Calculated properties

When Bi(0001) on WO3(−101) (monoclinic tungsten trioxide structure) is calculated with r²SCAN+rVV10 with HSE06 band edges, the electron injection barrier is 0.122 eV.

We ran r²SCAN+rVV10 with HSE06 band edges on Rh (100) deposited on KZnF3 (100) (remark: this method failed a lab check: a barrier's change between two metals on one substrate) and found that its electron injection barrier is 3.18 eV and its hole injection barrier is 3.20 eV.

When CoPt (101) deposited on GeS (100) is calculated with r²SCAN+rVV10 with HSE06 band edges (remark: this method failed a lab check: a barrier's change between two metals on one substrate), the electron injection barrier is 0.784 eV and the hole injection barrier is 0.905 eV.

We ran r²SCAN+rVV10 with HSE06 band edges on TaB2 (10-12) deposited on In2Si2O7 (010) (remark: this method failed a lab check: a barrier's change between two metals on one substrate) and found that its electron injection barrier is 0.818 eV and its hole injection barrier is 3.96 eV.